Formula  Case  Functional  Remark  Reaction energy of the ligand's uptake [eV]
α-AlF3(11-20)  reaction Al(CH3)* + F* + Al(CH3)3(g) → Al(CH3)2* + AlF(CH3)2(g) at a top Al atom (originally bonded to 5 F), 1.39 nm² supercell  rev-vdW-DF2//r2SCAN+rVV10  not checked against measurements; a state may be metastable  1.13
HfF4 (100) surface  reaction HfCl* + F* + SiCl4(g) → HfCl2* + SiFCl3(g) at a top Hf atom (originally bonded to 6 F), 1.52 nm² supercell  rev-vdW-DF2//r2SCAN+rVV10  not checked against measurements; a state may be metastable  -0.08
amorphous SiO2 with 4.1 F per nm²  reaction Si* + F* + SiI4(g) → SiI* + SiFI3(g) at a top Si atom (originally bonded to 3 O and 1 F), 1.45 nm² cell  ωB97M-V//r2SCAN+rVV10  not checked against measurements; one patch of a glass that a learned potential made  0.20
bare monoclinic HfO2(-111)  reaction Hf(OCH3)* + CH3OH(g) → Hf(OCH3)2* + H* (on O) at a top Hf atom (originally bonded to 6 O), 1.31 nm² cell  RPBE//r2SCAN+rVV10  not checked against measurements  -0.49
chlorinated m-HfO2(-111), Cl areal density 9.2 × 10¹⁴ cm⁻²  reaction Hf* + Cl* + Hacac(g) → Hf(acac)* + HCl(g) at a top Hf atom (originally bonded to 4 O and 3 Cl), 1.31 nm² supercell  RPBE//r2SCAN+rVV10  not checked against measurements; includes the strain of a crowded layer; may include a rearrangement of the surface  -2.61
a-Al2O3 with an areal fluorine density of 7.2×10¹⁴ cm⁻²  reaction Al(CO)* + CO(g) → Al(CO)2* at a top Al atom (originally bonded to 2 O and 2 F), 1.11 nm² supercell  ωB97M-V//r2SCAN+rVV10  not checked against measurements; a state may be metastable; one patch of a glass that a learned potential made; the surface is metastable, as it has a lower form  0.59
fluorinated β-Ga2O3(010), with 11.6 F per nm²  reaction Ga(OH)* + F* + H2O(g) → Ga(OH)2* + HF(g) at a top Ga atom (originally bonded to 3 F and 2 O), 1.37 nm² cell  RPBE//r2SCAN+rVV10  not checked against measurements; the surface is metastable, as it has a lower form  0.02
amorphous HfF4  reaction Hf* + F* + CH3OH(g) → Hf(OCH3)* + HF(g) at a top Hf atom (originally bonded to 6 F), 1.39 nm² cell  ωB97M-V//r2SCAN+rVV10  not checked against measurements; one site of one small amorphous model  0.01
ZnF2 (110) surface  reaction Zn(NH3)* + NH3(g) → Zn(NH3)2* at a top Zn atom (originally bonded to 5 F), 1.65 nm² supercell  RPBE//r2SCAN+rVV10  not checked against measurements; a state may be metastable  -0.26
amorphous HfOF2 (a-HfOF2)  reaction HfCl3* + F* + HCl(g) → HfCl4* + HF(g) at a top Hf atom (originally bonded to 6 F), 1.39 nm² supercell  rev-vdW-DF2//r2SCAN+rVV10  not checked against measurements; a state may be metastable; one site of one small amorphous model  0.55
YF3 (010) surface  reaction Y* + F* + HCl(g) → YCl* + HF(g) at a top Y atom (originally bonded to 8 F), 1.66 nm² supercell  RPBE//r2SCAN+rVV10  not checked against measurements  0.30
FeCl2(10-14)  reaction Fe(acac)* + Cl* + Hacac(g) → Fe(acac)2* + HCl(g) at a top Fe atom (originally bonded to 5 Cl), 1.50 nm² cell  RPBE//r2SCAN+rVV10  not checked against measurements; its electronic state is in doubt  1.06
β-ZrF4(-111) surface  reaction Zr* + F* + HBr(g) → ZrBr* + HF(g) at a top Zr atom (originally bonded to 6 F), 1.80 nm² supercell  ωB97M-V//r2SCAN+rVV10  not checked against measurements  0.31
fluorine-terminated rutile SnO2(110) at 9.3 F nm⁻²  reaction Sn* + F* + H2(g) → SnH* + HF(g) at a top Sn atom (originally bonded to 5 O and 1 F), 1.29 nm² supercell  ωB97M-V//r2SCAN+rVV10  not checked against measurements; a state may be metastable; sensitive to the slab's thickness  0.33
InF3(01-12)  reaction In(CH3)2* + F* + CH4(g) → In(CH3)3* + HF(g) at a top In atom (originally bonded to 6 F), 1.17 nm² cell  rev-vdW-DF2//r2SCAN+rVV10  not checked against measurements; a state may be metastable  1.97
LiF (100) surface  reaction Li* + F* + HI(g) → LiI* + HF(g) at a top Li atom (originally bonded to 5 F), 1.18 nm² supercell  r2SCAN+rVV10  not checked against measurements  0.48